r2SCAN gives the (201) surface plane of RuNbB (space group Pmma) a surface formation energy of 2.99 J/m2.